LAK on r2SCAN geometries gives a Zn atom (bonded to 4 O; 3.49 Å from the defect) at an O vacancy holding two H (charge +2; as one H on metal and a hydroxyl; the missing O was bonded to 2 In and 2 Ga; nearest metals Ga at 1.8 Å, Ga at 2.2 Å, In at 2.4 Å, In at 2.5 Å and Zn at 3.5 Å) in amorphous oxide with a metal composition of In:Ga:Zn = 4:2:3 (remark: such values missed their lab check; a learned potential made the glass) a ⁶⁷Zn C_Q of 18.8 MHz.

HSE06 on r2SCAN geometries predicts that an O atom (bonded to 3 Ga at 1.84 to 1.93 Å) (the lower in coupling of 2 such) in non-crystalline Ga-Zn oxide of metal composition Ga:Zn = 5:1 (defect-free, quenched sample 2) (remark: such values missed their lab check; a learned potential made the glass) has a nuclear quadrupole coupling constant C_Q of ¹⁷O of 5.28 MHz.

HSE06 + Boltzmann transport with a constant relaxation time predicts that Zr3NiO in Cmcm, no. 63 (r2SCAN structure, axes a < c < b) (remark: the same calculation in r2SCAN missed its lab check on Hall coefficients for a constant mean free path; a component's sign depends on the scattering that is assumed) has an ordinary RH at 295 K (H ∥ a, low-field limit, negative if electron-like) of -2.71 ×10⁻¹⁰ m³/C, a low-field ordinary Hall constant at 295 K for a field applied along the b direction (positive if hole-like) of -1.42 ×10⁻¹⁰ m³/C, a low-field ordinary Hall coeff. (295 K, B ∥ c, n-type negative) of -1.43 ×10⁻¹⁰ m³/C and an ordinary Hall effect (OHE) coefficient averaged over orientations at 295 K (weak field, negative for electrons) of -1.85 ×10⁻¹⁰ m³/C.

optB88-vdW//rev-vdW-DF2 gives Mo(CO)2* dissociation into Mo(CO)* and CO* on Mo(110) (remark: this method puts whole depositions too far uphill) a reaction energy E_rxn, non-interacting separate adsorbates of 0.44 eV.

HSE06-D3(BJ) predicts that the band of the Si-N stretch of NH2 bonded to Si (mixed with the motion of the slab's own bonds; rock of NH2 bonded to Si; 2 modes per cell) at the reacting site before the step N-H* + HfCl4 → N-HfCl3* + HCl on α-cristobalite SiO2(101) with a surface NH2 density of 4.9 nm⁻² (1.6 nm² cell) (remark: one of several forms of this termination) has a mean length of the bonds involved in the stretch of 1.705 Å.

rev-vdW-DF2 predicts that WO2I(ads) → WOI(ads) + O(ads) on the W(110) surface (remark: this method missed its lab check; the saddle has no imaginary mode on a rigid slab) has an energy barrier for the surface reaction from the adsorbed initial state of 0.37 eV.

rev-vdW-DF2 gives atomic Si adsorbed on Ru(10-11) a net atoms-in-molecules (AIM) charge of the adsorbate of 0.39 e, a change in work function due to adsorption of one adsorbate per 0.93 nm² of -0.04 eV and a largest harmonic frequency of the adsorbed species of 292 cm⁻¹.

r2SCAN-D4//ωB97X-D3(BJ) gives gaseous SnHBr2 (name: dibromohydridotin) (remark: not checked against measurements) a vertical IP of 8.80 eV, an adiabatic ionization energy of 8.05 eV, a VEA of 2.44 eV, an AEA of 3.19 eV and a vertical photodetachment energy of the anion of 3.50 eV.